Simulation summary

With r2SCAN ΔSCF, we obtain for a substitutional Ca impurity at the Y site neighboring an O vacancy in C-type yttrium(III) oxide (charge +1, on the Y site with 6 O at 2.28 Å, atom: Ca with 5 O at 2.22 to 2.34 Å, part of the defect) (remark: such values missed their lab check, which had only other elements) a Ca 2p core-level binding energy shift relative to substitutional Ca on the Y site in charge state -1 of 0.68 eV, a Ca 2p initial-state CLS vs. Ca_Y (q = -1) of 0.76 eV and a final-state contribution to the Ca 2p core-level shift relative to Ca on the Y site in charge state -1 of -0.08 eV. Calculations on a substitutional Ca impurity at the Al site neighboring a substitutional La impurity at the Al site in α-aluminium oxide (charge -1, atom: Ca with 6 O at 2.05 to 2.35 Å, part of the defect) with r2SCAN ΔSCF (remark: such values missed their lab check, which had only other elements) yield a Ca 2p core-level binding energy shift relative to substitutional Ca on the Al site in charge state -1 of 0.16 eV, a Ca 2p initial-state CLS vs. Ca_Al (q = -1) of 0.23 eV and a final-state contribution to the Ca 2p core-level shift relative to Ca on the Al site in charge state -1 of -0.07 eV.